SrYAuS3 in Cmcm / r²SCAN / ΔHf: -1.81 eV atom⁻¹
NaLiLaYTe4 in P2/m / PBEsol / polycrystalline longitudinal elastic wave velocity vl: 3.295 km s⁻¹ / transverse elastic wave velocity in the polycrystal: 1.880 km s⁻¹ / Debye characteristic temperature from elastic data: 199.4 K
BaCaBiSbO6 in R3 / MACE-MPA-0 (machine-learned potential) / bulk elastic modulus: 113 GPa
LaEuPo2 in P4/mmm, sheared by +2.25% between the [001] and [100] axes / r²SCAN (remark: without LO-TO splitting) / highest phonon wavenumber at q = 0 (without LO–TO splitting): 123 cm-1